When a Ga atom (bonded to 4 O at 1.86 to 1.90 Å) in amorphous Ga2O3 (defect-free, quenched sample 1) is calculated with HSE06 on r2SCAN geometries (remark: such values missed their lab check; a learned potential made the glass), the gallium-71 quadrupolar coupling C_Q is 14.8 MHz.